| compound | symmetry | system | method | remark | electron effective mass m* [mₑ] |
|---|---|---|---|---|---|
| Sr2HfTiO6 | Amm2 | -1% biaxial strain in the (001) plane | revPBE | doubtful | 2.70 |